DFT results

r2SCAN run on CaGe2Mg2Pd2 (R-3m, #166) finished: nearest neighbours (Pd–Ge) = 2.52 Å, nearest neighbours (Mg–Pd) = 2.72 Å, nearest neighbours (Ca–Ge) = 3.21 Å
r2SCAN run on Al5NbNi2 (I4/mmm, #139) finished: nearest neighbours (Ni–Al) = 2.39 Å, nearest neighbours (Nb–Al) = 2.79 Å
r2SCAN run on FeLaN3 (C2/m, #12) finished: nearest neighbours (N–N) = 1.19 Å, nearest neighbours (Fe–N) = 1.71 Å, nearest neighbours (La–N) = 2.51 Å
r2SCAN run on In2Mg5 (Cmcm, #63) finished: nearest neighbours (Mg–In) = 2.92 Å
r2SCAN+U run on CeCl6InMg (P-31c, #163) finished: nearest neighbours (Mg–Cl) = 2.52 Å, nearest neighbours (Ce–Cl) = 2.77 Å, nearest neighbours (In–Cl) = 3.20 Å
r2SCAN run on AlLa2Pd3 (P63/mmc, #194) finished: nearest neighbours (Pd–Al) = 2.68 Å, nearest neighbours (La–Pd) = 3.12 Å
r2SCAN+U run on Na2O6PuSc (R-3, #148) finished: nearest neighbours (Pu–O) = 2.00 Å, nearest neighbours (Sc–O) = 2.10 Å, nearest neighbours (Na–O) = 2.36 Å
r2SCAN+rVV10 run on AcCl8KPb2 (Pmmm, #47) finished: nearest neighbours (Pb–Cl) = 2.83 Å, nearest neighbours (Ac–Cl) = 2.98 Å, nearest neighbours (K–Cl) = 3.11 Å
r2SCAN+rVV10 run on K2PrSmS4 (P2/m) finished: nearest neighbours (Sm–S) = 2.82 Å, nearest neighbours (Pr–S) = 2.87 Å, nearest neighbours (K–S) = 3.18 Å
r2SCAN run on HfPd8Zn2 (C2/m, #12) finished: nearest neighbours (Pd–Zn) = 2.59 Å, nearest neighbours (Hf–Pd) = 2.70 Å
r2SCAN run on Au4CaLaMg2 (R-3m, #166) finished: nearest neighbours (Mg–Au) = 2.78 Å, nearest neighbours (Ca–Au) = 3.02 Å, nearest neighbours (La–Au) = 3.14 Å
r2SCAN+rVV10 run on C2H10Cl2N2 (P21/c, #14) finished: nearest neighbours (H–N) = 1.04 Å, nearest neighbours (C–H) = 1.09 Å, nearest neighbours (H–Cl) = 2.11 Å
r2SCAN+rVV10 run on Se5Sr2ZnZr (Cmc21, #36) finished: nearest neighbours (Zn–Se) = 2.36 Å, nearest neighbours (Zr–Se) = 2.63 Å, nearest neighbours (Sr–Se) = 3.04 Å
r2SCAN+rVV10 run on Br6MgRbRu (P312, #149) finished: nearest neighbours (Ru–Br) = 2.52 Å, nearest neighbours (Mg–Br) = 2.65 Å, nearest neighbours (Rb–Br) = 3.37 Å
r2SCAN run on AlO12Rb2Te3 (R-3m, #166) finished: nearest neighbours (Te–O) = 1.87 Å, nearest neighbours (Al–O) = 1.88 Å, nearest neighbours (Rb–O) = 3.02 Å
r2SCAN+rVV10 run on Tl2HfBr2Cl4 (C2/m) finished: nearest neighbours (Hf–Cl) = 2.44 Å, nearest neighbours (Hf–Br) = 2.62 Å, nearest neighbours (Tl–Br) = 3.37 Å
r2SCAN run on Al23V4 (P63/mmc, #194) finished: nearest neighbours (V–Al) = 2.52 Å, nearest neighbours (Al–Al) = 2.72 Å
r2SCAN run on Sc4ZnGeC2 (P-6m2) finished: nearest neighbours (Sc–C) = 2.27 Å, nearest neighbours (Sc–Ge) = 2.92 Å, nearest neighbours (Sc–Zn) = 3.03 Å
r2SCAN run on Ag5Zn4 (I4/mmm, #139) finished: nearest neighbours (Zn–Zn) = 2.68 Å, nearest neighbours (Ag–Zn) = 2.70 Å
r2SCAN run on FeInPd6 (P4/mmm, #123) finished: nearest neighbours (Fe–Pd) = 2.71 Å, nearest neighbours (Pd–Pd) = 2.71 Å, nearest neighbours (Pd–In) = 2.79 Å
r2SCAN+U run on CaFe2O8P2 (C2/c, #15) finished: nearest neighbours (P–O) = 1.52 Å, nearest neighbours (Fe–O) = 1.99 Å, nearest neighbours (Ca–O) = 2.28 Å
r2SCAN+rVV10 run on Cl4NbOTe4 (P-1, #2) finished: nearest neighbours (Nb–O) = 1.77 Å, nearest neighbours (Nb–Cl) = 2.37 Å, nearest neighbours (Te–Te) = 2.66 Å
r2SCAN run on Se3Zr2 (P-31c, #163) finished: nearest neighbours (Zr–Se) = 2.71 Å
r2SCAN run on Ca2AlRhO6 (P21/c) finished: nearest neighbours (Al–O) = 1.89 Å, nearest neighbours (Rh–O) = 1.95 Å, nearest neighbours (Ca–O) = 2.32 Å
r2SCAN+rVV10 run on Fr5I2Cl3 (C2/m) finished: nearest neighbours (Fr–Cl) = 3.41 Å, nearest neighbours (Fr–I) = 3.97 Å
r2SCAN run on CdTi(PO4)2 (C2/m) finished: nearest neighbours (P–O) = 1.50 Å, nearest neighbours (Ti–O) = 1.88 Å, nearest neighbours (Cd–O) = 2.17 Å
r2SCAN run on hexagonal neodymium hydroxide finished: nearest neighbours (O–H) = 0.96 Å, nearest neighbours (Nd–O) = 2.51 Å
r2SCAN run on BiCa8Sn2 (C2/m, #12) finished: nearest neighbours (Ca–Bi) = 3.19 Å, nearest neighbours (Ca–Sn) = 3.20 Å
r2SCAN run on Co2GeLa2Si (P4mm, #99) finished: nearest neighbours (Co–Si) = 2.36 Å, nearest neighbours (Co–Ge) = 2.43 Å, nearest neighbours (La–Co) = 2.98 Å
r2SCAN run on Bi12F5O16 (P-1, #2) finished: nearest neighbours (Bi–O) = 2.13 Å, nearest neighbours (Bi–F) = 2.37 Å
r2SCAN run on Al5Ba5Sb (P-6m2, #187) finished: nearest neighbours (Al–Al) = 2.72 Å, nearest neighbours (Ba–Al) = 3.49 Å, nearest neighbours (Ba–Sb) = 3.49 Å
r2SCAN+rVV10 run on CI5Y4 (C2/m, #12) finished: nearest neighbours (Y–C) = 2.41 Å, nearest neighbours (Y–I) = 3.05 Å